DFT results

1. bare TiN(100) versus amorphous Si3N4 with 4.3 NH2 and 4.3 NH per nm², initial uptake of (1-ethyl-1,4-cyclohexadiene)(ethylbenzene)ruthenium after the inhibitor aniline (100 Pa; a full layer wherever it stays), precursor at 10 Pa: transition-state theory on r2SCAN+rVV10 (no better than guessing on published processes) (remark: this method missed its lab check on sticking probabilities; first steps on ideal surfaces, not a film's selectivity; one patch of a glass that a learned potential made; the limits are for a further step that takes 1 s or no time; the slab has a lower form; this approach missed its lab check on selectivity; uptake on Si3N4 is rough; uptake on TiN(100) is rough) lower limit of the base-10 logarithm of the rate of uptake on TiN(100) relative to that on Si3N4 at 150 °C -54.4, upper limit of lg(R_TiN(100)/R_Si3N4) at T = 150 °C -52.2